Computed values

With PBEsol, we obtain for tetragonal Ti₃O₄ (space group I4/mmm) a density of electronic states g(E) within roughly 0.2 eV on either side of the Fermi level of 0.307 states/eV per atom.
With HSEsol, we obtain for trigonal Mg₂Pd₃Sb (space group P-3m1) a density of electronic states g(E) within roughly 0.2 eV on either side of the Fermi level of 0.293 states/eV per atom.
Calculations on trigonal VMoSi₂C₄ (space group P3m1) with WC yield a density of electronic states g(E) within roughly 0.2 eV on either side of the Fermi level of 0.474 states/eV per atom.
Calculations on hexagonal Hf₄SiC₂S (space group P-6m2) with AM05 yield a density of electronic states g(E) within roughly 0.2 eV on either side of the Fermi level of 0.318 states/eV per atom.
Calculations on orthorhombic Nb₂B₃ (space group Imm2) (cell parameters taken from W₂B₃) with r2SCAN-L yield a density of electronic states g(E) within roughly 0.2 eV on either side of the Fermi level of 0.433 states/eV per atom.
With r2SCAN+D3(BJ)+SOC, we obtain for RhB2 (space group Pmmn) a density of electronic states g(E) within roughly 0.2 eV on either side of the Fermi level of 0.446 states/eV per atom.
With TPSS, we obtain for hexagonal YNiAs (space group P6₃/mmc) a density of electronic states g(E) within roughly 0.2 eV on either side of the Fermi level of 0.423 states/eV per atom.
With HSEsol+SOC, we obtain for IrPtSn4 (space group P4/mmm) a density of electronic states g(E) within roughly 0.2 eV on either side of the Fermi level of 0.212 states/eV per atom.
With optB88-vdW, we obtain for Nb3C2 (space group R3m) a density of electronic states g(E) within roughly 0.2 eV on either side of the Fermi level of 0.572 states/eV per atom.
Calculations on hcp gold with WC yield a density of electronic states g(E) within roughly 0.2 eV on either side of the Fermi level of 0.302 states/eV per atom.
With r2SCAN+D3(BJ), we obtain for Ta6Te3S (space group Amm2) (-1% uniaxial strain along [010]) a density of electronic states g(E) within roughly 0.2 eV on either side of the Fermi level of 0.572 states/eV per atom, an E_strained − E_unstrained of 1.372 meV/atom and a longitudinal stress in uniaxial tension (+) or compression (−) of -2.139 GPa.
With LDA, we obtain for tetragonal Mn₃Pt₂ (space group P4/mmm) (remark: not the ground state; doubtful) a density of electronic states g(E) within roughly 0.2 eV on either side of the Fermi level of 1.109 states/eV per atom, a near-EF spin polarization of 16.63 % and a maximum site-projected spin moment of 3.453 Bohr magnetons.
Calculations on orthorhombic OsCu₅ (space group Cmmm) (cell parameters taken from OsPt₅) with HSE06 yield a density of electronic states g(E) within roughly 0.2 eV on either side of the Fermi level of 0.487 states/eV per atom.
With r2SCAN+SOC, we obtain for tetragonal VZrTa₂Ge₂ (space group I4mm) a density of electronic states g(E) within roughly 0.2 eV on either side of the Fermi level of 0.442 states/eV per atom.
With AM05, we obtain for monoclinic InCu₂Bi (space group Pm) (at a pressure of 8 GPa) a density of electronic states g(E) within roughly 0.2 eV on either side of the Fermi level of 0.330 states/eV per atom and an average Fermi velocity of 10.48 10⁵ m/s.
Calculations on hexagonal Ti₄GaSnN₂ (space group P-6m2) with HSE06 yield a density of electronic states g(E) within roughly 0.2 eV on either side of the Fermi level of 0.383 states/eV per atom.